According to r2SCAN+D3(BJ)-ATM, a V(Ca)⁰ center in CaCuO2 (Cmcm, #63) (32-atom cell, from the pure elements) has a formation energy E_f of 6.29 eV.
At the PET-OMat-S (machine-learned potential) level, a V(Si)⁰ center in HfPt2Si2 (I4/mmm, #139) (25-atom cell, from the pure elements) (remark: doubtful: it relaxed to a cell whose proportions differ from the given one's by over 8%) shows a formation energy E_f of 1.02 eV.